Simulation summary

Task: estimate the DFT (PBEsol) result for perovskite CaTiO3 with 1 Ga for Ti and 1 Nb for Ti in 8 formula units (lowest arrangement found, stress-free, space group P1) (remark: not checked against measurements).
Answer: lowest optical phonon frequency ω(Γ) for the 40-atom cell with no LO-TO correction 63 1/cm and highest optic-mode wavenumber at the Brillouin-zone centre (cell of 40 atoms, LO–TO splitting omitted) 815 1/cm

Task: estimate the RPBE ΔSCF on r2SCAN+rVV10 geometries result for an N atom (in C2H6N; bonded to 2 C, and to Al of the surface) of the adsorbed product of the step Hf(NMe2)4 → Hf(NMe2)3* + NMe2* on clean (111) surface of aluminum (adsorption density 0.91 nm⁻²) (remark: its lab check passed, but had no case like this; the product may have lower forms).
Answer: binding energy Eb of the nitrogen 1s level with respect to the Fermi energy after calibration to one experimental line 397.65 eV

Q: What does DFT (r2SCAN) give for Co at the fcc Rh Σ5 (310)[001] symmetric tilt GB (most energetically favourable site, 1 impurity atom per 0.91 nm²)?
A: The solute-to-nearest-Rh distance for the Co solute is 2.40 angstrom, the Bader charge of the cobalt solute is 0.46 e, the Hirshfeld magnetic moment of the Co solute is 2.13 μB and the volume of the Voronoi polyhedron around the Co solute is 13.6 Å3.

Q: What does r2SCAN+rVV10 give for the etch step CF4(g) → CF3 (on 1 O) + F (on 1 Hf) (CF4 breaking its C-F bond) on clean surface of amorphous HfO2 (surface area of 1.19 nm² per cell) (remark: one patch of a glass that a learned potential made)?
A: The zero-point correction to the activation barrier from the adsorbed state is -0.03 eV, the ZPE(TS) − ZPE(separated reactants) is -0.01 eV, the ΔZPE_ads (before reaction) is 0.02 eV and the difference in zero-point vibrational energy between the product and the separated reactants is 0.03 eV.